DFT results

TaSe [R-3m, #166] by r2SCAN+rVV10 -> crystal density 10.27 g/cm3, energy relative to competing phases 62 meV atom⁻¹, crystal binding energy relative to isolated atoms 6.21 eV atom⁻¹, DOS at EF 0.34 per eV per atom
Eu3CdO [Pm-3m, #221] by r2SCAN -> crystal density 7.57 g/cm3, energy relative to competing phases 2 meV atom⁻¹, crystal binding energy relative to isolated atoms 3.46 eV atom⁻¹, DOS at EF 1.24 per eV per atom
La3RhPd [R3, #146] by r2SCAN -> crystal density 7.61 g/cm3, energy relative to competing phases 25 meV atom⁻¹, crystal binding energy relative to isolated atoms 4.95 eV atom⁻¹, DOS at EF 0.93 per eV per atom
La2Au2Cd [P4/mbm, #127] by r2SCAN -> crystal density 9.77 g/cm3, energy relative to competing phases -5 meV atom⁻¹, crystal binding energy relative to isolated atoms 3.96 eV atom⁻¹, DOS at EF 0.81 per eV per atom